DFT results

Within r2SCAN with HSE06's shift, a-Al-Ta-La-O (cation ratio Al:Ta:La = 56:32:12) (remark: a learned potential made the glass) is found to have a computed Tauc gap of 5.10 eV and a refractive index at 633 nm of 1.900.

Within r2SCAN with HSE06's shift, a-Hf$_{32.6}$Al$_{4}$O$_{47.5}$N$_{15.8}$ (remark: a learned potential made the glass) is found to have a computed Tauc gap of 3.95 eV and a refractive index at 633 nm of 2.261.

a-Zr-Al-Sc-O (cation ratio Zr:Al:Sc = 52:37:11) was studied in r2SCAN with HSE06's shift (remark: a learned potential made the glass), where its computed Tauc gap equals 5.29 eV and its refractive index at 633 nm equals 2.015.

Within r2SCAN with HSE06's shift, a-Al-Mg-O (cation ratio Al:Mg = 50:50) (remark: a learned potential made the glass) is found to have a computed Tauc gap of 4.81 eV and a refractive index at 633 nm of 1.670.

amorphous As31Ge22Te47 was studied in r2SCAN with HSE06's shift (remark: a learned potential made the glass; this method failed a lab check: Tauc gap, between like materials), where its computed Tauc gap equals 0.596 eV.

amorphous As17Ge11Ga6Te66 was studied in r2SCAN with HSE06's shift (remark: a learned potential made the glass; this method failed a lab check: Tauc gap, between like materials), where its computed Tauc gap equals 0.735 eV.

amorphous B60Mg22Si18 oxide was studied in r2SCAN with HSE06's shift (remark: a learned potential made the glass), where its computed Tauc gap equals 6.97 eV and its refractive index at 633 nm equals 1.509.

amorphous As35Te53S12 was studied in r2SCAN with HSE06's shift (remark: a learned potential made the glass; this method failed a lab check: Tauc gap, between like materials), where its computed Tauc gap equals 0.836 eV.

a-Al$_{41.3}$O$_{52.3}$N$_{6.5}$ was studied in r2SCAN with HSE06's shift (remark: a learned potential made the glass), where its computed Tauc gap equals 4.96 eV and its refractive index at 633 nm equals 1.729.

amorphous germanium-antimony-tellurium (10 at.% Ge, 46 at.% Sb and 44 at.% Te) was studied in r2SCAN with HSE06's shift (remark: a learned potential made the glass; this method failed a lab check: Tauc gap, between like materials), where its computed Tauc gap equals 0.445 eV.

amorphous Sn50Hf30Si20 oxide was studied in r2SCAN with HSE06's shift (remark: a learned potential made the glass), where its computed Tauc gap equals 3.48 eV and its refractive index at 633 nm equals 1.948.

Within r2SCAN with HSE06's shift, amorphous germanium-antimony-tellurium-selenium (16 at.% Ge, 19 at.% Sb, 22 at.% Te and 43 at.% Se) (remark: a learned potential made the glass; this method failed a lab check: Tauc gap, between like materials) is found to have a computed Tauc gap of 1.17 eV.

a-Si-Zn-P-O (cation ratio Si:Zn:P = 62:27:11) was studied in r2SCAN with HSE06's shift (remark: a learned potential made the glass), where its computed Tauc gap equals 5.00 eV and its refractive index at 633 nm equals 1.544.

amorphous Al50Hf36Ta14 oxide was studied in r2SCAN with HSE06's shift (remark: a learned potential made the glass), where its computed Tauc gap equals 5.36 eV and its refractive index at 633 nm equals 1.920.

a-(Al$_{0.66}$Y$_{0.34}$)$_{2}$O$_{3}$ was studied in r2SCAN with HSE06's shift (remark: a learned potential made the glass), where its computed Tauc gap equals 5.75 eV and its refractive index at 633 nm equals 1.788.

Within r2SCAN with HSE06's shift, a-La-Zr-Ta-O (cation ratio La:Zr:Ta = 53:40:7) (remark: a learned potential made the glass) is found to have a computed Tauc gap of 5.12 eV and a refractive index at 633 nm of 2.102.

a-Al-Hf-O (cation ratio Al:Hf = 67:33) was studied in r2SCAN with HSE06's shift (remark: a learned potential made the glass), where its computed Tauc gap equals 5.89 eV and its refractive index at 633 nm equals 1.842.

Within r2SCAN with HSE06's shift, amorphous Ge85Ta15 oxide (remark: a learned potential made the glass) is found to have a computed Tauc gap of 4.97 eV and a refractive index at 633 nm of 1.735.

Within r2SCAN with HSE06's shift, a-Zr-Al-Hf-O (cation ratio Zr:Al:Hf = 57:33:10) (remark: a learned potential made the glass) is found to have a computed Tauc gap of 5.28 eV and a refractive index at 633 nm of 2.042.

a-Al-Hf-Si-O (cation ratio Al:Hf:Si = 47:35:18) was studied in r2SCAN with HSE06's shift (remark: a learned potential made the glass), where its computed Tauc gap equals 5.99 eV and its refractive index at 633 nm equals 1.810.

a-Sn-Zn-Si-O (cation ratio Sn:Zn:Si = 61:24:15) was studied in r2SCAN with HSE06's shift (remark: a learned potential made the glass), where its computed Tauc gap equals 2.60 eV and its refractive index at 633 nm equals 1.965.

Within r2SCAN with HSE06's shift, amorphous Ta76Si24 oxide (remark: a learned potential made the glass) is found to have a computed Tauc gap of 4.87 eV and a refractive index at 633 nm of 1.924.

Within r2SCAN with HSE06's shift, amorphous tin-gallium-tellurium-sulfur (12 at.% Sn, 10 at.% Ga, 52 at.% Te and 26 at.% S) (remark: a learned potential made the glass; this method failed a lab check: Tauc gap, between like materials) is found to have a computed Tauc gap of 0.569 eV.

Within r2SCAN with HSE06's shift, a-Zr-Ti-Si-Y-O (cation ratio Zr:Ti:Si:Y = 49:26:18:7) (remark: a learned potential made the glass) is found to have a computed Tauc gap of 4.46 eV and a refractive index at 633 nm of 2.101.